Ni(cyclo[CCHCHCHCH])Cp adsorbed on Ni/Si-terminated NiSi(010) (axes b < a < c) by optB88-vdW//rev-vdW-DF2 (remark: the same calculation in rev-vdW-DF2 missed its lab check; an adsorbate's ring lies on the surface, and has nearly left its metal) → formation energy, ΔE$_{form}$, using solid Ni, CH$_{4}$ gas and H$_{2}$ gas as references 9.64 eV